Simulation summary

Compound & Space group & Case & Functional & Calculated electronic band gap [eV] \\
\hline
orthorhombic SSc$_{4}$W$_{3}$ & Cmmm, no. 65 & - & HSE06 hybrid DFT & 0.0 \\
triclinic C$_{16}$H$_{4}$F$_{6}$N$_{2}$S$_{2}$ & P$\bar{1}$, no. 2 & - & HSE06+D3 & 3.1 \\
orthorhombic AlIn$_{2}$Sb$_{3}$ & Cmmm, no. 65 & - & r2SCAN meta-GGA & 0.0 \\
cubic BeHg$_{3}$S$_{4}$ & P$\bar{4}$3m, no. 215 & +1.2% biaxial strain in the (001) plane & vdW-DF3-opt1 & 0.2 \\
LaHf & Pm-3m & - & HSEsol & 0.0 \\
tetragonal Cd$_{4}$MgS$_{4}$Te & I$\bar{4}$m2, no. 119 & - & MS2 & 1.0 \\
rhombohedral MgSb$_{2}$Sn$_{2}$ & R$\bar{3}$m, no. 166 & - & GGA-PBEsol & 0.0 \\
tetragonal CuTiZr$_{2}$ & P4mm, no. 99 & - & HSE06 hybrid DFT & 0.0 \\
orthorhombic BiCuO$_{2}$ & Pma2, no. 28 & - & B3PW91 & 2.2 \\
Sc3Hf3MnTeSe & P-6 & no spin & GGA-PBEsol & 0.0 \\
tetragonal C$_{4}$NbRu$_{5}$ & P4/mmm, no. 123 & - & HSE06 hybrid DFT & 0.0 \\
Mg2As2O7 & C2/m & on the lattice of Mg2Ta2O7 & HSE06 hybrid DFT & 4.3 \\
monoclinic C$_{6}$MoSi$_{2}$Ta$_{2}$W & Cm, no. 8 & +2.4% biaxial strain in the (001) plane, other dimensions held & HISS & 0.0 \\
triclinic C$_{32}$H$_{34}$N$_{2}$O$_{2}$Se$_{2}$ & P$\bar{1}$, no. 2 & - & r²SCANh & 1.1 \\
rhombohedral BiPS$_{6}$Sn & R3, no. 146 & - & r²SCAN+D3(BJ) & 0.8 \\
triclinic As$_{2}$Br$_{3}$Fe$_{2}$N$_{3}$ & P1, no. 1 & on the lattice of Fe2P2N3Br3 & evGW0@r²SCAN & 1.9 \\